First-principles data

CsGeI₆Rb (space group F4̄3m)
functional: PET-OMat-S (machine-learned potential)
remark: without LO-TO splitting
top optical phonon: 152 cm-1

F₆GePt (space group R3̄m)
functional: GGA-PBEsol
remark: without LO-TO splitting
top optical phonon: 580 cm-1